{"compound": "C₁₈H₈Cl₂CuI₂N₂O₂", "space_group": "P2₁/c, no. 14", "method": "r²SCAN+rVV10", "field gradient Vzz (I) [×10²¹ V/m²]": 108, "field gradient's asymmetry (I)": 0.13, "quadrupole coupling size (I) [MHz]": 1803, "highest NQR line (I) [MHz]": 539, "field gradient Vzz (Cl) [×10²¹ V/m²]": 35.3, "field gradient's asymmetry (Cl)": 0.04}
{"compound": "C₁₂H₂₄MgO₂", "space_group": "P1̄, no. 2", "method": "r²SCAN+rVV10", "hole mass (at 6° from c) [m_e]": 8.3}
{"compound": "SrGa2Sn2", "space_group": "I4/mmm", "method": "r²SCAN", "formation energy [eV/atom]": -0.34}
{"compound": "Cu₅SbCl₁₂", "space_group": "C2/m, no. 12", "method": "HSE06", "theoretical band gap [eV]": 0.57}